- WCl<sub>5</sub> on clean Si<sub>0.5</sub>Ge<sub>0.5</sub>(100)-p(2×2) with buckled dimers, molecularly adsorbed at 0.82 per nm²: HSE06-D3//r2SCAN+rVV10 (remark: the same calculation in r2SCAN+rVV10 missed its lab check; distant slab atoms move, so it may depend on the cell's size; one random arrangement of the alloy; at best metastable, as a reacted form is lower in r2SCAN+rVV10) adsorption energy, defined as E(adsorbate/surface) − E(surface) − E(free adsorbate) -2.84 eV
- amorphous Ga-Zn-O with Ga:Zn = 1:1, O atom (bonded to 2 Ga and 2 Zn at 1.89 to 2.09 Å), sample 4, generated by quenching, no defect introduced: LAK on r2SCAN geometries (remark: such values missed their lab check; a learned potential made the glass) ¹⁷O quadrupole coupling C_Q (eQV_zz/h) -2.49 MHz
- cubic diamond (carbon), Nb on a lattice site (NbC), charge 0, spin 1/2, about D2d symmetry, nucleus: C with 4 C at 1.52 to 1.55 Å, 3.95 Å from the atom with the most spin, mean of 8 alike: r2SCAN on HSE06 geometries ∫(ρ↑ − ρ↓) dV over the atom's Voronoi cell 0.003 electrons
- alpha-aluminum oxide, Ca–Zr complex (CaAl–ZrAl), lowest-energy structure taken separately for each charge: HSE06 hybrid DFT (remark: the supercell may bias an open shell's anisotropy; not checked against measurements) (+1/0) charge transition level above the VBM at -1.5% hydrostatic volume change 0.688 eV, (+1/0) charge transition level above the VBM at +1.5% hydrostatic volume change 0.716 eV, CTL (+1/0) referenced to the valence band edge, -2% in-plane biaxial strain on (001) 0.707 eV, CTL (+1/0) referenced to the valence band edge, +2% in-plane biaxial strain on (001) 0.500 eV, thermodynamic transition level (+1/0) relative to the valence band maximum, uniaxial stress along [100] giving -1% strain, energetically preferred orientation 0.720 eV, thermodynamic transition level (+1/0) relative to the valence band maximum, uniaxial stress along [100] giving +1% strain, energetically preferred orientation 0.694 eV
- amorphous In-Zn oxide (In:Zn = 5:1), O atom (bonded to 3 In and 1 Zn; 3.26 Å from the defect) at an O vacancy (charge 0; the missing O was bonded to 2 In and 2 Zn; nearest metals In at 1.6 Å, Zn at 1.9 Å, In at 2.2 Å, Zn at 2.7 Å and In at 3.8 Å): r2SCAN meta-GGA (remark: such values missed their lab check; a learned potential made the glass; it may ionize in a larger cell) ¹⁷O quadrupole coupling C_Q (eQV_zz/h) -1.93 MHz, quadrupole asymmetry parameter η 0.84
- AlH(CH3)2Cl adsorbed on Al-terminated NiAl(100): RPBE//rev-vdW-DF2 (remark: the same calculation in rev-vdW-DF2 missed its lab check; a bond is so stretched that an adsorbate may be little more than its pieces; some starts fell apart, so it may be short-lived) E<sub>f</sub> (vs. Al(s), CH<sub>4</sub>(g), HCl(g), H<sub>2</sub>(g)) -1.09 eV
- Si(111), with one OH on each top Si atom, ordered monolayer of the silanetriol C8H20O3Si (O-H* + R-Si(OH)3 → O-Si(OH)2R* + H2O, R = octyl): optB88-vdW on rev-vdW-DF2 geometries (remark: this kind of calculation missed its lab check; the silanes aren't cross-linked) grafting density that minimizes the energy per molecule (candidates 3.13 and 3.91) 3.13 molecules/nm²
- Si4O5N2 on Si(001), O atom (bonded to 2 Si at 1.62 to 1.64 Å with an angle of 136°; 2.7 Å from the defect's centre; 0.1 Å into the Si from the interface) at interstitial O (charge 0; 0.5 Å into the Si from the interface) in a stack: PBEsol ΔSCF on HSE06 geometries (remark: atoms' shifts narrowly missed their lab check; one small model of the interface; includes this model's interface dipole) O 1s core-level shift with respect to the mean binding energy in the interior of a-Si<sub>4</sub>O<sub>5</sub>N<sub>2</sub> without the defect -0.83 eV, initial-state O 1s CLS vs. the mean line of the defect-free a-Si<sub>4</sub>O<sub>5</sub>N<sub>2</sub> interior -0.11 eV, O 1s final-state shift, referenced to the mean peak position in the interior of the pristine amorphous Si<sub>4</sub>O<sub>5</sub>N<sub>2</sub> -0.72 eV
- Cl on O's site in amorphous In-Zn oxide (In:Zn = 1:3), mean over sites: HSE06 (relaxed in HSE06) (remark: a learned potential made the glass; not checked against measurements; some of the neutral vacancies are shallow in r2SCAN, and may ionise in a larger cell) Fermi level, counted upwards from the conduction band minimum, at which the ion takes two electrons and parts into a neutral O vacancy and a distant ion (charge +1) 0.78 eV
- amorphous In-Ga-Zn oxide (In:Ga:Zn = 5:1:6), O atom (neighbours In at 2.06 Å (which has 6 O), In at 2.08 Å (5 O), In at 2.14 Å (6 O); 3.62 Å from the defect) at an O vacancy (charge 0; the missing O was bonded to 4 Zn; nearest metals Zn at 1.5 Å, Zn at 1.6 Å, Zn at 1.7 Å, Zn at 2.9 Å and Zn at 3.2 Å): HSE06 ΔSCF on r2SCAN geometries (remark: not checked against measurements; a learned potential made the glass) core-electron binding energy shift ΔCEBE of O 1s from the O mean in the defect-free film -0.32 eV
- Ru(Me-amd)2(CO)2 adsorbed on Ru(0001) precovered with 13.2 Al per nm², 1.59 nm² cell, Me-amd: N,N'-dimethylacetamidinate: RPBE//rev-vdW-DF2 (remark: the same calculation in rev-vdW-DF2 missed its lab check on clean surfaces; the search may have missed a lower arrangement of the layer; the clean surface was searched harder than the layer; it binds differently on the clean surface) change in E<sub>ads</sub> with respect to the pristine surface (positive = less strongly bound) 1.16 eV
- zinc-blende indium(III) phosphide, Cd–vacancy complex (CdIn–VP), charge 0, atom: In with 3 P at 2.61 to 2.67 Å and 1 In at 3.19 Å, 2.1 Å from the defect: HSE06 ΔSCF on r2SCAN geometries (remark: such values missed their lab check, which had only other elements; one k-point can split like atoms by about 0.3 eV) E<sub>B</sub>(In 3d) − E<sub>B</sub>(In 3d, perfect crystal) -0.01 eV